DFT results

BiRu3Ti2Sb (R3m), 1/1 SL
functional: MACE-MPA-0 (machine-learned potential)
K0: 196 GPa

PtNiSrGe (P2/m), 1/1 SL
functional: PET-OMat-S (machine-learned potential)
K0: 72 GPa

Pd4Ag2ZnHg (Pmmm), 3 + 3 superlattice
functional: MACE-MPA-0 (machine-learned potential)
K0: 116 GPa

Mn2Mo2VTaGe2 (P-4m2), 1/1 SL
functional: PET-OMat-S (machine-learned potential)
K0: 179 GPa

MgSr2Ba (P4mm)
functional: DFT-PBEsol
K0: 14 GPa

CdSiAsP (P-4), 2 + 2 superlattice
functional: SevenNet-l3i5+D3(BJ) (machine-learned potential)
K0: 69 GPa

Cd2C3 (C2/m)
functional: PET-OMat-S (machine-learned potential)
remark: doubtful
K0: 76 GPa

Ni2FeNb (P4/mmm)
functional: PET-OMat-S (machine-learned potential)
K0: 166 GPa